First-principles data

CoPSe (Pbca)
functional: DFT (r2SCAN)
effective electron mass in the b direction: 0.79 m_e
me*[001]: 1.9 m_e
effective electron mass in the a direction: 2.0 m_e

Na2CuAlAs2 (Ibam)
functional: DFT (r2SCAN)
me*[001]: 0.13 m_e
effective electron mass in the b direction: 0.13 m_e
effective electron mass in the a direction: 0.18 m_e

Ba3EuBr8 (I4/mmm)
functional: r2SCAN+rVV10
in-plane (ab) electron effective mass: 0.63 m_e
me*[001]: 0.75 m_e

BaBiCuTe3 (P21/m)
functional: r2SCAN+rVV10
effective electron mass in the b direction: 0.14 m_e
me* (2° from a*): 0.41 m_e
me* at 2° from c: 2.0 m_e

Tl2UBr5Cl (I4mm)
functional: r2SCAN+rVV10
in-plane (ab) electron effective mass: 20 m_e
me*[001]: 11 m_e

K3Li2CuF8 (P-3m1)
functional: DFT (r2SCAN)
in-plane (ab) electron effective mass: 15 m_e

Rb2CdPaSe4 (P2/m)
functional: r2SCAN+rVV10
me* (16° from [101]): 16 m_e

Ba2YMoO6 (P21/c)
functional: r2SCAN+U
effective electron mass in the b direction: 0.59 m_e
effective electron mass in the a direction: 0.60 m_e
me* (⊥ ab): 6.2 m_e

BaIn2ZrCl8 (P2/m)
functional: r2SCAN+rVV10
effective electron mass in the b direction: 2.6 m_e
me* at 15° from c: 2.8 m_e
me* (15° from a*): 9.5 m_e

RbLa2Ti2NbO10 (P4mm)
functional: DFT (r2SCAN)
in-plane (ab) electron effective mass: 0.42 m_e

Cu2Ga2Te3S (C2)
functional: r2SCAN+rVV10
electron effective mass me* at 20° from a: 0.11 m_e
effective electron mass in the b direction: 0.13 m_e
electron effective mass at 20° from c*: 0.15 m_e

CrV2Cl6 (P-1)
functional: r2SCAN+U+rVV10
me* (30° from [11−1]): 8.1 m_e
me* (26° from [1−11]): 21 m_e

Li4SiO4 (Cmcm)
functional: DFT (r2SCAN)
effective electron mass in the a direction: 0.59 m_e
effective electron mass in the b direction: 0.64 m_e
me*[001]: 0.69 m_e

monoclinic GdNbO4
functional: DFT (r2SCAN)
me* at 12° from c: 1.4 m_e
me* (12° from a*): 2.2 m_e
effective electron mass in the b direction: 3.9 m_e

K2NaVS4 (Pmn21)
functional: r2SCAN+rVV10
me*[001]: 1.4 m_e
effective electron mass in the a direction: 2.1 m_e
effective electron mass in the b direction: 2.8 m_e

Ba3LaRhO6 (R-3c)
functional: DFT (r2SCAN)
in-plane (ab) electron effective mass: 3.2 m_e
me*[001]: 1.2 m_e